Computed values

- monoclinic Lu15InZr16O56 (C2, no. 5): r²SCAN theoretical density 6.11 g cm⁻³, energy relative to competing phases 137 meV per atom, crystal binding energy relative to isolated atoms 7.22 eV/atom
- monoclinic Mo2As3P (Cm, no. 8): r²SCAN theoretical density 7.59 g cm⁻³, energy relative to competing phases 39 meV per atom, crystal binding energy relative to isolated atoms 4.21 eV/atom, DOS(EF) 0.26 per eV per atom